First-principles data

| compound | symmetry | functional | remark | result |
|---|---|---|---|---|
| hexagonal Fe3GeMn2(10-13) surface | P63/mmc, no. 194 | DFT (r2SCAN) | - | E_surf 1.8 J/m2 |
| monoclinic Te4V5(20-1) surface | C2/m, no. 12 | RPBE | on (20−1), next to V | DFT-RPBE H2 dissociation barrier starting from the gas-phase molecule 1.594 eV; H2 dissociation TS energy (RPBE) 1.59 eV; E_ads(dissociated H2, adjacent fragments, RPBE) 1.32 eV |